{"compound": "Pb2STe", "space_group": "R3m", "system": "(11-20) surface, 12.8 Å film", "method": "PBEsol", "E_vac − E_CBM [eV]": 3.51}
{"compound": "VTeI", "space_group": "P21/m", "system": "sheet, 1 layer", "method": "HSE06+D3", "E_vac − E_CBM [eV]": 4.58}
{"compound": "CsRbSe4Y2(11-20)", "space_group": "P-6m2, hexagonal", "system": "4.2 Å film", "method": "PBEsol", "E_vac − E_CBM [eV]": 2.51}
{"compound": "PbS5Sr4(100)", "space_group": "I4/mmm, tetragonal", "system": "4.2 Å film", "method": "PBEsol", "E_vac − E_CBM [eV]": 2.30}
{"compound": "AlAsInSb(110)", "space_group": "Pmn2_1, orthorhombic", "system": "7.5 Å film", "method": "SCAN+rVV10", "E_vac − E_CBM [eV]": 3.83}
{"compound": "As2Ga4NP(100)", "space_group": "I-42m, tetragonal", "system": "13.3 Å film", "method": "r2SCAN+D3(BJ)", "E_vac − E_CBM [eV]": 4.44}
{"compound": "CsTl2NbTe4", "space_group": "I-42m", "system": "(001) surface, 4.5 Å film", "method": "LDA", "E_vac − E_CBM [eV]": 3.62}
{"compound": "GaNbO6Sr2(100)", "space_group": "I4/m, tetragonal", "system": "11.1 Å film", "method": "PBEsol", "E_vac − E_CBM [eV]": 3.02}
{"compound": "La2STe2(100)", "space_group": "Cmc2_1, orthorhombic", "system": "9.0 Å film", "method": "r²SCAN", "E_vac − E_CBM [eV]": 3.09}
{"compound": "Ag2BaHfSe4(001)", "space_group": "I222, orthorhombic", "system": "12.8 Å film", "method": "TASK", "E_vac − E_CBM [eV]": 2.90}
{"compound": "Ba2Se3(110)", "space_group": "I4_1md, tetragonal", "system": "12.8 Å film", "method": "mBEEF", "E_vac − E_CBM [eV]": 3.41}
{"compound": "Zr2Pt3Se10", "space_group": "C2/m", "system": "sheet, 2 layers", "method": "rVV10", "E_vac − E_CBM [eV]": 4.94}
{"compound": "Al2In3P5(100)", "space_group": "C2, monoclinic", "system": "9.0 Å film", "method": "r²SCAN", "E_vac − E_CBM [eV]": 4.47}
{"compound": "C2Mg(100)", "space_group": "P4_2/mnm, tetragonal", "system": "3.9 Å film", "method": "LDA", "E_vac − E_CBM [eV]": 3.48}
{"compound": "N2SI2", "space_group": "P21/c", "system": "sheet, 1 layer", "method": "r2SCAN+D3(BJ)", "E_vac − E_CBM [eV]": 3.82}
{"compound": "Pb5SnTe6(010)", "space_group": "C2/m, monoclinic", "system": "13.6 Å film", "method": "r²SCAN", "E_vac − E_CBM [eV]": 3.74}
{"compound": "MoO6Sc2(001)", "space_group": "P4_2/mnm, tetragonal", "system": "18.5 Å film", "method": "HSE06", "E_vac − E_CBM [eV]": 2.07}
{"compound": "GaN6Sc5(010)", "space_group": "C2/m, monoclinic", "system": "9.4 Å film", "method": "HSEsol", "E_vac − E_CBM [eV]": 2.11}
{"compound": "TaRuO4", "space_group": "I41md", "system": "(110) surface, 4.8 Å film", "method": "r²SCAN", "E_vac − E_CBM [eV]": 6.01}
{"compound": "BaO3Pd(11-20)", "space_group": "P6_3mc, hexagonal", "system": "8.5 Å film", "method": "vdW-DF-cx", "E_vac − E_CBM [eV]": 3.49}
{"compound": "PtSe6SnTi", "space_group": "P312, trigonal", "system": "isolated sheet, 2 layers", "method": "vdW-DF3-opt2", "E_vac − E_CBM [eV]": 5.55}
{"compound": "F2O2U", "space_group": "R-3m, rhombohedral", "system": "isolated sheet, 3 layers", "method": "r2SCAN+D3(BJ)", "E_vac − E_CBM [eV]": 6.40}
{"compound": "SnSSe", "space_group": "C2/c", "system": "sheet, 1 layer", "method": "LDA", "E_vac − E_CBM [eV]": 5.45}
{"compound": "CdMgTe2(110)", "space_group": "Pmc2_1, orthorhombic", "system": "11.9 Å film", "method": "HSE06", "E_vac − E_CBM [eV]": 3.46}
{"compound": "PbSnTe2", "space_group": "R3m", "system": "(11-20) surface, 6.6 Å film", "method": "vdW-DF2", "E_vac − E_CBM [eV]": 4.22}
{"compound": "AuCaSb(10-10)", "space_group": "P6_3mc, hexagonal", "system": "12.1 Å film", "method": "HSE06", "E_vac − E_CBM [eV]": 3.67}
{"compound": "Bi2Ca2Cd(010)", "space_group": "Cmc2_1, orthorhombic", "system": "17.5 Å film", "method": "r²SCAN", "E_vac − E_CBM [eV]": 2.69}
{"compound": "F6MnNaRb2", "system": "(100) slab, about 12 Å thick", "method": "AM05", "E_vac − E_CBM [eV]": 3.97}
{"compound": "scheelite-type LuVO4", "space_group": "I41/a", "system": "(101) surface, 13.5 Å film", "method": "AM05", "E_vac − E_CBM [eV]": 3.02}
{"compound": "PSYZn", "system": "As-on-S substitution in a sheet, 1 in 8", "method": "HISS", "remark": "doubtful", "E_vac − E_CBM [eV]": 5.63}
{"compound": "Cl2N2S3", "space_group": "P2_1, monoclinic", "system": "isolated sheet, 3 layers", "method": "rVV10", "remark": "doubtful", "E_vac − E_CBM [eV]": 4.87}
{"compound": "Ni2S3Se", "space_group": "P-3m1, trigonal", "system": "isolated sheet, 1 layer", "method": "MS1", "E_vac − E_CBM [eV]": 5.04}